First-principles data

HfTeSe4 (P2/m), sheet, 1 layer by HSE06+D3(BJ) (remark: doubtful) -> CBM effective mass 0.17 m_e
InGeTe3 (P-31m), sheet, 4 layers by HSE12 (remark: doubtful) -> CBM effective mass 0.44 m_e